| Crystal | Space group | Case | Theory | Remark | Seebeck coefficient (1e+18 cm⁻³ doping, 900 K) [μV/K] | Seebeck coefficient (1e+19 cm⁻³ doping, 900 K) [μV/K] | Seebeck coefficient (1e+20 cm⁻³ doping, 900 K) [μV/K] | Seebeck coefficient (1e+21 cm⁻³ doping, 900 K) [μV/K] |
|---|---|---|---|---|---|---|---|---|
| SrP3 | C2/m | holes | r²SCAN+SOC | The undoped crystal's own electrons and holes change the coefficient by 10 μV/K or more up to 10¹⁹ per cm³ at 300 K, up to 10²⁰ at 600 K and up to 10²⁰ at 900 K, and the second set's often at heavier doping and lower temperature too. Those values hang on the gap, and on giving electrons and holes the same relaxation time. r2SCAN can close a real gap. HSE06 gives these bands a gap of 0.31 eV | 9 | 39 | 150 | 48 |